{"formula": "Sn₂SeTe", "sg": "C2/m", "case": "(100) surface, 21.3 Å thick film", "xc": "PBEsol", "specific surface energy [J/m^2]": 0.4}
{"formula": "BiSbBr₆", "sg": "C2", "case": "isolated sheet, N = 2 layers", "xc": "HSE06+D3(BJ)", "calculated band gap [eV]": 3.1}
{"formula": "rock-salt TaC", "case": "(001) surface, 8.9 Å thick film", "xc": "CHGNet 0.3.0 (machine-learned potential)", "specific surface energy [J/m^2]": 0.6, "experimental value": "TaC (phase not stated): mean surface energy = 1.29 J/m² (1373 K)"}
{"formula": "quartz (SiO₂)", "sg": "P3₂21", "case": "(0001) surface, 9.1 Å thick film", "xc": "MS2", "remark": "doubtful: it includes the strain energy of another functional's geometry", "specific surface energy [J/m^2]": 2.5, "experimental value": "SiO2 (quartz, P3121): mean surface energy = 0.78 J/m² (powder)"}
{"formula": "CrPd₃Co₂O₆", "sg": "C2/m", "case": "(010) surface, 8.5 Å thick film", "xc": "PBEsol", "specific surface energy [J/m^2]": 1.6}
{"formula": "Al₈C₃Si₃", "sg": "P-1", "case": "neutral V_Al center (site 1 of 4), 28-atom supercell, elemental reference states", "xc": "PBEsol", "remark": "doubtful", "formation enthalpy [eV]": 0.6}
{"formula": "CoCu", "sg": "C2/m", "case": "(100) surface, 4.0 Å thick film", "xc": "PBEsol", "specific surface energy [J/m^2]": 2.0}
{"formula": "V₂F₃Br₃", "case": "isolated sheet", "xc": "r²SCAN+rVV10", "total magnetic moment per atom [μB/atom]": 0.5}
{"formula": "Ge₄S₃Se₅", "sg": "C2", "case": "(100) surface, 10.2 Å thick film", "xc": "PBEsol", "ionization potential (IP) [eV]": 5.6}
{"formula": "Hf₃ZrS₄Se₄", "sg": "P3m1", "case": "isolated sheet, N = 2 layers", "xc": "PBE", "calculated Eg^dir [eV]": 0.504}
{"formula": "Cd₃Hg₃Be₂Zn₄S₁₂", "sg": "Cm", "xc": "LDA", "remark": "doubtful: it includes the strain energy of another functional's geometry", "ΔE_mix vs. P3m1 CdHgZn₂S₄ and P3m1 CdHgBe₂S₄ [meV per atom]": -3.125}
{"formula": "Ti3W3C5", "sg": "Cm", "xc": "PBEsol", "lattice parameter a [Å]": 5.256, "lattice parameter b [Å]": 9.089, "unit cell dimension c [Å]": 5.282}
{"formula": "PtNi3", "sg": "C2/c", "case": "(001) surface, 3.7 Å film", "xc": "LDA", "remark": "doubtful: it includes the strain energy of another functional's geometry", "specific surface energy [J/m^2]": 2.8}
{"formula": "CdHgZn₂S₄", "sg": "Cm", "xc": "Stillinger-Weber (force field)", "lowest Γ-point phonon frequency excluding acoustic modes (imaginary reported as negative) [cm-1]": 74.52}
{"formula": "chalcopyrite CuGaS₂", "xc": "PBEsol+D3", "remark": "doubtful: it includes the strain energy of another functional's geometry", "formation energy from the elements [eV per atom]": -0.7}
{"formula": "GeSiCSn", "sg": "P3m1", "case": "neutral V_Sn center, 36-atom supercell, elemental reference states", "xc": "PBEsol", "formation enthalpy [eV]": 3.3}